Computed values

Compound & System & Theory & Remark & d$_{min}$(Hf_molecule–H_inhibitor) [Å] & Vertical position of the precursor's Hf atom relative to the topmost non-hydrogen atom of the unperturbed layer, positive above [Å] & Q$_{Bader}$(adsorbate) [e] \\
\hline
clean (110) facet of W & HfCl4 adsorbed on a full inhibitor layer of acetone (bound by acetone → C3H5O* + ½ H2; 4.7 per nm²), slab cell with a surface area of 1.48 nm² & r2SCAN+rVV10 & the adsorbed precursor has a lower state, perhaps behind a barrier & 3.31 & 2.2 & -0.01 \\
clean (111) facet of Cu & (cyclopentadienyl)tris(dimethylamido)hafnium adsorbed on a full inhibitor layer of octylphosphonic acid (bound by OctPO3H2 → PC8H18O3* + ½ H2; 5.4 per nm²), slab cell with a surface area of 1.48 nm² & r2SCAN+rVV10 & - & 3.40 & 4.0 & 0.01 \\